{"formula": "Z-phase TaCrN", "sg": "P4/nmm, #129", "case": "biaxially strained by -0.75% in the (001) plane", "xc": "DFT-LDA", "theoretical band-gap energy [eV]": 0.0}